With HISS, we obtain for a N2 molecule at an interstitial site in amorphous InGaZnO with an In:Ga:Zn ratio of 1:1:2 (remark: a learned potential made the glass; not checked against measurements; a lower hop is often missed; one hop doesn't show how mobile it is) a standard deviation over sites beside voids of the lowest single-hop barrier (charge 0, N2 moves to another place) of 0.69 eV.